DFT results

At the RPBE//r2SCAN+rVV10 level, the reaction tBuCOOH → C5H9O2* + H* (by C-H scission; tBuCOOH = pivalic acid) on bare molybdenum(110) (1.12 nm² supercell) (remark: not checked against measurements) shows a reaction energy (from the separated reactants to the adsorbed products, with the surface annealed) of 0.00 eV. According to rev-vdW-DF2//r2SCAN+rVV10, the reaction aniline → NHPh* + H* (by N-H scission) on bare ruthenium(0001) (1.01 nm² supercell) (remark: not checked against measurements) has a reaction energy (from the separated reactants to the adsorbed products, with the surface annealed) of -3.03 eV.